Computed values

Compound & Space group & System & Theory & Valence band maximum below the vacuum level [eV] \\
\hline
Li6S2Se(101) surface & I4/mmm, #139 & thickness t = 7.9 Å & r2SCAN & 5.28 \\